Simulation summary

compound  system  functional  remark  reflected He kinetic energy [eV]  energy ratio E_1/E_0 of the scattered He projectile [%]  He reflection angle (from the surface normal) [deg]  total scattering angle of reflected He with respect to the incident beam direction [deg]
bare (100) face of W  one impact of a neutral 8 eV He atom, incident along the normal, on a line that passes 1.08 Å from W at the top and 1.44 Å from W 1.5 Å below the top, slab at 0 K  r²SCAN molecular dynamics  not checked against measurements; one trajectory, not a mean  7.31  91.4  11  169